First-principles data

compound, symmetry, system, functional, remark, result
AgF₂H, R3̄m, "(112̄0) surface plane, thickness t = 5.5 Å", DFT-r2SCAN, -, slab thickness between the outermost nuclei 3.554 Å; closest atom–atom distance 1.132 Å
KH2NiPO5, Pmn21, "(100) surface, 11.0 Å film", DFT-HSE06, -, slab thickness between the outermost nuclei 10.36 Å; closest atom–atom distance 0.974 Å
Ba₂Pd₆AlSb, R3̄m, "(112̄0) surface plane, thickness t = 10.3 Å", DFT-r2SCAN, doubtful: the cell's symmetry or starting geometry may have kept it from a lower structure, slab thickness between the outermost nuclei 9.219 Å
Rb₂NaMnH₆, P3̄m1, "(112̄0) surface plane, thickness t = 8.9 Å", DFT-HSE06, -, slab thickness between the outermost nuclei 8.131 Å; closest atom–atom distance 1.664 Å
K₂MgCoH₆, P3̄m1, "(112̄0) surface plane, thickness t = 8.6 Å", DFT-r2SCAN, -, slab thickness between the outermost nuclei 7.769 Å; closest atom–atom distance 1.550 Å
CsRbH₂Cl₄, I422, "(100) surface plane, thickness t = 14.3 Å", DFT-HSE06, -, slab thickness between the outermost nuclei 13.37 Å; closest atom–atom distance 1.373 Å
CsHO, Pnma, "(010) surface plane, thickness t = 8.6 Å", DFT-HSE06, -, slab thickness between the outermost nuclei 6.927 Å; closest atom–atom distance 0.962 Å
La₄InGa₃, R3̄m, "(112̄0) surface plane, thickness t = 13.3 Å", DFT-r2SCAN, doubtful: the cell's symmetry or starting geometry may have kept it from a lower structure, slab thickness between the outermost nuclei 11.13 Å
BaH₂TeO₂F₄, Pmn2₁, "(100) surface plane, thickness t = 4.1 Å", DFT-HSE06, -, slab thickness between the outermost nuclei 3.579 Å; closest atom–atom distance 0.962 Å
low-cristobalite aluminium phosphate, C222₁, "(110) surface plane, thickness t = 5.1 Å", DFT-r2SCAN, -, slab thickness between the outermost nuclei 2.249 Å
BaO₄, C2/c, "(100) surface plane, thickness t = 4.9 Å", DFT-r2SCAN, -, slab thickness between the outermost nuclei 3.822 Å
FrHPo, Amm2, "(010) surface, 6.2 Å film", DFT-r2SCAN, -, slab thickness between the outermost nuclei 6.497 Å; closest atom–atom distance 0.750 Å
Ba2NH, P-3m1, "(11-20) surface, 5.8 Å film", DFT-HSE06, -, slab thickness between the outermost nuclei 4.027 Å
Rb₂PtH₆, Fm3̄m, "(110) surface plane, thickness t = 6.0 Å", DFT-HSE06, -, slab thickness between the outermost nuclei 4.974 Å; closest atom–atom distance 1.625 Å
TaNb₃O₈, Immm, "(001) surface plane, thickness t = 7.0 Å", DFT-r2SCAN, doubtful: the cell may not be fully relaxed, slab thickness between the outermost nuclei 6.914 Å; closest atom–atom distance 1.847 Å
CdSn₃Se₄, R3̄m, "(101̄0) surface plane, thickness t = 4.8 Å", DFT-PBEsol, "doubtful: the cells may differ in a second way, such as a distortion that only some of them made, so their differences needn't come from the stated change", slab thickness between the outermost nuclei 5.771 Å